Computed values

Formula & Method & Remark & k_hop per path along the easiest direction (T = 25 °C) [s⁻¹] & k_hop per path along the easiest direction (T = 100 °C) [s⁻¹] & k_hop per path along the easiest direction (T = 250 °C) [s⁻¹] & k_hop per path along the easiest direction (T = 400 °C) [s⁻¹] \\
\hline
a single Mo adatom on Ta(110) with Pt in a quarter of its top layer & transition-state theory on PBEsol with r2SCAN+rVV10's prefactor & not checked against measurements; the added element's arrangement is assumed & 5.1e-12 & 3.6e-07 & 0.12 & 140 \\